We ran GGA-PBEsol on the calcium scandium nitride Ca10Sc2N7 (space group P-3m1, no. 164) and found that its ΔEf is -1.04 eV/atom.
We ran HSE06 with spin-orbit coupling on SbF2 (space group P-3) and found that its HSE06 band gap including spin–orbit coupling is 0.44 eV and its topological gap (HSE06) is 0.44 eV.